Computed values

Calculations on a surface C atom (bonded to 3 H, and to C of the adsorbate; 0.1 Å above the adsorbate-free surface's top heavy atom) beside reacted CO2 (turned into C2H3O2 (with CH3 from the slab, on Si)) on a-SiO2 with CH3 bonded to surface Si at 4.1 groups/nm² (adsorbate coverage of 0.69 per nm²) with r2SCAN+rVV10 (remark: one small patch, and a learned potential made the glass; other products may be lower) yield a d(C–H) of 1.09 Å and a d(C_surf–C_ads) of 1.49 Å.